Simulation summary

Br2 Cl7 F1 Na8 Tl2 (Pm) was studied in BLYP (remark: doubtful: it includes the strain energy of another functional's geometry), where its alloy formation enthalpy from the R-3m parent compounds Na4TlCl4Br and Na4TlF4Br equals 12.88 meV atom⁻¹.